In$_2$GeS [I$\bar{4}$2d]
functional: r2SCAN+rVV10
shear modulus: 22.6 GPa
Young's modulus: 59.6 GPa
Poisson ratio: 0.32
density: 5.07 g/cm³
hydrostatic bulk modulus: 54.4 GPa
universal anisotropy index: 1.0

MnSb4Se7 [Cm]
functional: r2SCAN+rVV10
electron mass within layers: 0.15 m_e
electron density of states mass: 0.57 m_e
effective density of conduction states at 300 K: 1.1e+19 per cm³
distance to the next conduction band of its spin: 0.11 eV
hole mass: 0.41 m_e
hole mass within layers: 0.29 m_e